First-principles data

[DFT-PBEsol] LiPRuZr (F-43m, No. 216): K0 = 166 GPa
[DFT-HSE06] AlAsIn2P2 (P-3m1, No. 164): elastic modulus C33 = 128.4 GPa, elastic modulus C44 = 27.05 GPa, Poisson's ratio (Voigt–Reuss–Hill average) = 0.401, longitudinal acoustic velocity (polycrystalline average) = 4.521 km s⁻¹, transverse elastic wave velocity in the polycrystal = 1.840 km s⁻¹, Debye temperature derived from elastic moduli = 229.5 K
[HSE12s] AlO4Ru (P21/c, No. 14): highest spin magnetic moment among all atomic sites = 0.639 μB
[DFT-r2SCAN] ordered Mg0.5Cd0.5O (R-3m, No. 166): lowest zone-center optical phonon frequency (negative if imaginary) = 161.5 1/cm, average high-frequency dielectric constant = 4.181, direction-averaged n(0) = 2.045
[DFT-r2SCAN] CaGeO6Y2 (R-3, No. 148): V/N = 12.6 Å³ per atom
[PBE0] CMgN2 (R-3m, No. 166), +0.75% shear deformation between [11-20] and [1-100]: calculated energy band gap = 5.91 eV
[GLLB-SC] AlSb (F-43m, No. 216), ε_[111] = -3%, uniaxial: calculated direct gap Eg,dir = 2.326 eV; vs measured: unstrained AlSb (zincblende, F-43m): smallest direct gap = 2.2 eV (300 K)
[DFT-r2SCAN] HfMo4Sc (F-43m, No. 216), P = 10 GPa: lowest zone-center optical phonon frequency (negative if imaginary) = 150.0 1/cm
[r2SCAN+SOC] Ca3Ag2Zn2P4 (P-3m1): N(E) within ~0.4 eV of EF = 0.069 states/eV per atom
[HISS+SOC] Al3NiRu2 (Cmmm, No. 65), cell parameters taken from Ru2PtAl3: N(E) within ~0.2 eV of EF = 0.171 states/eV per atom
[PET-OMAD-S (machine-learned potential)] D019 Ni3Sn, biaxially strained by +1.6% in the (0001) plane: ΔE vs. the undeformed cell = 5.602 meV atom⁻¹, average in-plane stress (σxx + σyy)/2 (tensile > 0) = 4.461 GPa
[DFT-PBEsol] NaAg3Br3I (Cm): average high-frequency dielectric constant = 4.179, direction-averaged n(0) = 2.044